Calculated properties

Q: What does DFT-HSE06 give for Nb on Si's site in alpha-quartz SiO2 in P3221 (charge 0, spin 1/2, about C2 symmetry, nucleus: O with 2 Si at 1.61 to 1.62 Å, 3.55 Å from the atom with the most spin, mean of 2 alike)?
A: The isotropic part of the ¹⁷O hyperfine tensor is -0.41 MHz, the ¹⁷O axial hyperfine parameter b with A∥ = a + 2b is -0.31 MHz, the ¹⁷O quadrupolar coupling constant CQ is -5.37 MHz, the electric field gradient asymmetry parameter is 0.25, the net unpaired spin inside the atomic Voronoi polyhedron is 0.005 electrons and the Np↑ − Np↓ in the atom's PAW sphere is 0.001 electrons.

Task: estimate the r2SCAN on HSE06 geometries result for C on O's site in HfO2 in Pca21 (charge +1, spin 1/2, on the O site with 4 Hf at a mean 2.18 Å, about C1 symmetry, nucleus: O with 3 Hf at 2.04 to 2.15 Å, 2.72 Å from the atom with the most spin) (remark: the electron may be partly the host's own; in a test radical the isotropic part was over 25% off the all-electron value).
Answer: isotropic part of the ¹⁷O hyperfine tensor -12.5 MHz and ¹⁷O axial hyperfine parameter b with A∥ = a + 2b -5.56 MHz